Computed values

| formula | space group | case | functional | remark | isotropic ¹¹⁹Sn hyperfine coupling a [MHz] | axial ¹¹⁹Sn hyperfine coupling b (A∥ = a + 2b) [MHz] |
|---|---|---|---|---|---|---|
| monoclinic hafnia | P2_1/c | Sn_Hf-Ti_Hf complex, charge -1, spin 1/2, about C1 symmetry, nucleus: Sn with 6 O at 2.02 to 2.20 Å, part of the defect, 3.18 Å from the atom with the most spin | r²SCAN on HSE06 geometries | the isotropic part lacks core polarization | -644 | -1.08 |
| rutile stannic oxide | P4_2/mnm | Mn_Sn defect, charge +1, spin 2, about C2v symmetry, nucleus: Sn with 6 O at 2.05 to 2.11 Å, 3.7 Å from the atom with the most spin, mean of 4 alike | PBEsol on HSE06 geometries | the isotropic part lacks core polarization | -9.47 | -0.67 |
| GaN (gallium(III) nitride) | - | Ca_Ga-Sn_Ga complex, charge +1, spin 1/2, about C1 symmetry, nucleus: Sn with 4 N at 2.00 to 2.05 Å, part of the defect, 4.9 Å from the atom with the most spin | HSE06 hybrid DFT | rough, as it's sensitive to the k-mesh; the isotropic part lacks core polarization | 0.95 | -0.21 |